amorphous 4:2:3 indium-gallium-zinc oxide, O atom (bonded to 3 In and 1 Ga; 3.17 Å from the defect) at an O vacancy holding one H (charge -1; as H on metal; the missing O was bonded to 2 In and 1 Ga; nearest metals In at 1.9 Å, In at 2.1 Å, Ga at 2.9 Å, In at 3.1 Å and Ga at 3.2 Å)
functional: r²SCAN
remark: not checked against measurements; a learned potential made the glass; it may ionize in a larger cell; metals trap two of the electrons, and in HSE06 such forms are almost never as stable as charge +1; includes a lasting rearrangement of the glass; without the cell's charged background, about 0.2 eV higher per unit of positive charge; with the core hole its sign may differ
O 1s XPS binding energy shift (initial-state approximation) referenced to the mean of all O sites in the defect-free film: -0.26 eV
initial-state O 1s core-level shift (CLS) from the same atom's binding energy in the pristine structure: -0.68 eV

OH-terminated α-cristobalite SiO₂(101) bearing 4.9 single Si–OH groups per square nanometer, C atom (in C3H10NOSi; bonded to 3 H and N; one of 2 alike) of the adsorbed product of the step O-SiMe2(NMe2)* + H2O → O-SiMe(NMe2)(OH)* + CH4 (earlier: SiMe2(NMe2)2 binds at O-H and loses NMe2 as HNMe2), coverage 0.61 per nm²
functional: HSE06 ΔSCF on r2SCAN+rVV10 geometries
remark: its lab check passed, but had no case like this; the product may have lower forms
EB(C 1s) (adsorbate-free surface E_vac = 0, calibrated to one experimental line): 291.08 eV

gaseous Co(SiCl3)(CO)3, name: tricarbonyl(trichlorosilyl)cobalt
functional: ωB97X-D3(BJ)
Co–Si distance: 2.164 Å
min. Co-C distance (centre to ligand): 1.771 Å
longest center-to-ligand Co–C distance: 1.813 Å
smallest ∠(C–Co–C): 98 deg
θ_max(C–Co–C): 132 deg
minimum C-Co-Si angle: 90 deg

rutile stannic oxide, Sn vacancy adjacent to a H interstitial (V_{Sn}–Hᵢ), charge -3, atom: O with 2 Sn at 1.93 to 1.95 Å, 2.2 Å from the defect
functional: PBEsol ΔSCF on r2SCAN geometries
remark: such values missed their lab check
O 1s XPS chemical shift relative to the defect-free host: -2.47 eV

β-gallium(III) oxide, As on the O site (AsO), charge 0, spin 1/2, on the O site with 3 Ga at a mean 1.91 Å, about Cs symmetry, nucleus: Ga with 4 O at 1.84 to 1.87 Å, 3.02 Å from the atom with the most spin, mean of 2 alike
functional: HSE06
remark: this charge is never the stable one; the isotropic part lacks core polarization
smallest-magnitude principal value of the ⁶⁹Ga hyperfine tensor: -25.7 MHz
⁶⁹Ga A-tensor eigenvalue of intermediate magnitude: -30.7 MHz
principal value of A(⁶⁹Ga) with the greatest magnitude: -31.4 MHz

the aqueous cleavage of the Si-O bond of Si(OH)2-O in the ring Si(OH)2O(Si(OH)2O)3 (a cluster model of SiO2) by water, 3 further explicit waters, in pure water, an alternative to the lowest path found, associative path
functional: ωB97M-V/C-PCM//B3LYP-D4
remark: this method missed its lab check
Gibbs free energy barrier at 25 °C (largest rise from the reactants or any preceding minimum): 85.1 kJ/mol

C (Fd-3m), Mo on C's site, net spin 1 μB at charge +1 and 2 μB at charge 0
functional: HISS
remark: such values missed their lab check
Franck–Condon relaxation energy in charge state +1 after a vertical transition from charge state 0: 0.07 eV
Huang–Rhys factor S for relaxation in charge state +1 from the geometry of charge state 0: 1.1
effective phonon frequency ħΩ for charge state +1 in the +1/0 configuration coordinate diagram: 66 meV
Franck–Condon relaxation energy in charge state 0 after a vertical transition from charge state +1: 0.10 eV
Huang–Rhys factor S for relaxation in charge state 0 from the geometry of charge state +1: 1.3
effective phonon frequency ħΩ for charge state 0 in the +1/0 configuration coordinate diagram: 80 meV

wurtzite gallium(III) nitride, S on the N site adjacent to interstitial N (S_{N}–Nᵢ), charge 0, Cs symmetry, local vibrational mode: the highest of 4, shared by the defect's N and S
functional: r²SCAN
kinetic energy distribution (KED) fraction for the N atom in the defect: 0.68
kinetic energy distribution (KED) fraction for the S atom in the defect: 0.28
angle between the c axis and the displacement of the defect N atom: 46 deg

gaseous SnEtCl2, name: dichloro(ethyl)tin
functional: ωB97M-V without VV10//ωB97X-D3(BJ)
dipole moment: 3.67 D

gas-phase dissociative electron attachment e⁻ + SnMe3(OiPr) → SnMe2(OiPr) + CH3⁻
functional: PBE0-D3(BJ)//ωB97X-D3(BJ)
remark: not checked against measurements
minimum energy thermochemically required for the reaction at 0 K: 2.89 eV

gaseous W(OH)3⁺, singlet, cation of: trihydroxotungsten
functional: ωB97M-V//ωB97X-D3(BJ)
relative electronic energy of the triplet (singlet = 0): 0.45 eV

amorphous 5:1:6 indium-gallium-zinc oxide, O atom (bonded to 3 In; 3.25 Å from the defect) at interstitial H (charge -1; as H on metal; nearest metals Zn at 1.7 Å, Zn at 1.7 Å, Ga at 2.8 Å, Zn at 3.0 Å and In at 3.1 Å)
functional: r²SCAN
remark: not checked against measurements; a learned potential made the glass; usually not the lowest form at this charge; without the cell's charged background, about 0.2 eV higher per unit of positive charge; with the core hole its sign may differ
O 1s XPS binding energy shift (initial-state approximation) referenced to the mean of all O sites in the defect-free film: -0.27 eV
initial-state O 1s core-level shift (CLS) from the same atom's binding energy in the pristine structure: -0.23 eV

pristine p(2×2)-reconstructed Si(100) with buckled dimers, C atom (in C2F3O2; bonded to 2 O and C, and to Si of the surface) of reacted CF3COOH (split into C2F3O2 (on Si) and H (on Si)), coverage 0.85 per nm²
functional: r2SCAN ΔSCF on r2SCAN+rVV10 geometries
remark: other products may be lower
EB(C 1s) (adsorbate-free surface E_vac = 0, calibrated to one experimental line): 292.09 eV

gas-phase reaction e + BO → O⁺ + B + 2e
functional: ωB97M-V//ωB97X-D3(BJ)
remark: not checked against measurements
minimum energy thermochemically required for the reaction at 0 K: 22.05 eV

a-InGaZnO₄ (cooling rate 3 K/ps), O atom (bonded to 1 In, 1 Ga and 1 Zn; to 2 In, 1 Ga and 1 Zn without the defect; 3.13 Å from the defect) at an O vacancy (charge +2; the missing O was bonded to 1 Ga and 2 Zn; nearest metals Ga at 2.0 Å, Zn at 2.1 Å, Zn at 2.7 Å, Ga at 3.1 Å and Ga at 3.1 Å)
functional: r²SCAN
remark: not checked against measurements; a learned potential made the glass; the structure isn't a minimum in HSE06; includes a lasting rearrangement of the glass; without the cell's charged background, about 0.2 eV higher per unit of positive charge; with the core hole its sign may differ
O 1s XPS binding energy shift (initial-state approximation) referenced to the mean of all O sites in the defect-free film: -0.47 eV
initial-state O 1s core-level shift (CLS) from the same atom's binding energy in the pristine structure: -0.45 eV

the aqueous half-reaction [Fe(C2H3N3)(H2O)5]³⁺ + e⁻ ⇌ [Fe(C2H3N3)(H2O)5]²⁺, ligand, in any protonation state: 1,2,4-triazole
functional: r2SCAN-D4/SMD//B3LYP-D4 with no outer waters and a literature proton hydration energy
remark: the same calculation in ωB97M-V/SMD missed its lab check; the method's mean absolute error on like measurements is 0.26 V
E° vs SHE: 1.19 V

[MoO₂(C₃H₄O₃)(OH)(H₂O)]- in aqueous media, distorted octahedral, singlet, ligand bound by 1 alcohol O and 1 carboxyl O; ligand, in any protonation state: L-lactate
functional: B3LYP-D4/C-PCM with no outer waters
bond length from Mo to the ligand's alcohol O: 1.930 Å
r(Mo–O_carboxyl): 2.186 Å
shortest bond length from Mo to oxo: 1.714 Å
longest bond length from Mo to oxo: 1.720 Å
Mo–OOH distance: 1.933 Å
length of the Mo–O(aqua) bond: 2.549 Å

T2-phase Ta₅GeB₂, r2SCAN structure
functional: PBEsol + Boltzmann transport with a constant mean free path
remark: the same calculation in r2SCAN missed its lab check
effective carrier density derived from the magnitude of the averaged Hall coefficient at 295 K: 1.38 ×10²² cm⁻³
μH/λ at 295 K (mean free path λ in nm): 2.35 cm²/(V s)

cyclo[CH(SiCl₃)CHCHCHCH] ring adsorbed on Si-terminated IrSi(011) (b < a < c setting)
functional: RPBE//rev-vdW-DF2
remark: the same calculation in rev-vdW-DF2 missed its lab check
E_ads (negative if bound): -0.51 eV
formation energy referenced to gas-phase HCl, SiH₄, CH₄ and H₂: 4.01 eV

loss of one I atom from adsorbed SiICH₃ to the surface, forming SiCH₃* and I*, on Si-terminated WSi₂(112) in the tetragonal phase
functional: optB88-vdW//rev-vdW-DF2
remark: not checked against measurements
surface reaction energy ΔE, each adsorbate in its own cell: -0.28 eV

the reaction N2H4* → NH2NH* + H* on Rh(111) precovered with 2.0 CH2CHCH2 per nm², 1.01 nm² cell
functional: r2SCAN+rVV10//rev-vdW-DF2
remark: the same calculation in rev-vdW-DF2 missed its lab check on clean surfaces' barriers; any barrier to entering the layer is left out; the slab's lower magnetic state isn't used
apparent activation barrier, referenced to the gas-phase reactant: -0.66 eV

tetragonal Y₂Au₂Sn intermetallic (P4₂/mnm)
functional: r²SCAN
lattice parameter along the a axis: 7.874 Å
unit-cell parameter c: 7.528 Å

an isolated pair of neutral He and Se atoms, lowest electronic state found, relative to the separate atoms
functional: scalar-relativistic LDA
remark: not checked against measurements
interatomic potential at 0.7 Å: 54.60 eV
interatomic potential at 0.8 Å: 31.69 eV
interatomic potential at 0.9 Å: 18.46 eV
interatomic potential at 1 Å: 10.83 eV
interatomic potential at 1.1 Å: 6.426 eV
interatomic potential at 1.2 Å: 3.904 eV

reaction Ir(acac)3* → Ir(CH3C(O)CC(CH3)O)(acac)2* + H* on Ir(111) precovered with 15.5 Si per nm², 1.61 nm² cell, acac: acetylacetonate
functional: RPBE//rev-vdW-DF2
apparent activation barrier, referenced to the gas-phase reactant: 2.97 eV